Computed values

OH/H-terminated Si(100)-(2×1) (one of each per dimer, all OH on the same side of the dimer row), reaction O-H* + MoO2Cl2 → O-MoOCl2(OH)*, in-plane cell area 1.18 nm² by rev-vdW-DF2//r2SCAN+rVV10 (remark: r2SCAN+rVV10 missed its lab check on barriers; a higher saddle may lie on the way; an unconfirmed saddle) → activation barrier (from the adsorbed state) 1.03 eV, transition-state energy (relative to the separated reactants) 0.20 eV
α-cristobalite SiO₂(101) with 4.9 × 10¹⁴ F atoms per cm², ligand transfer F* + AlCl(CH3)2 → CH3* + AlFCl(CH3), which hands CH3 to a top Si atom (originally bonded to 3 O and 1 F), 1.63 nm² slab cell by HSE06-D3(BJ)//r2SCAN+rVV10 (remark: r2SCAN+rVV10 missed its lab check on barriers; a higher saddle may lie on the way) → activation barrier (from the adsorbed state) 0.87 eV, transition-state energy (relative to the separated reactants) 0.27 eV, reverse barrier (from an intermediate) 1.58 eV, overall barrier (largest rise from any state to a later one, desorption included) 0.87 eV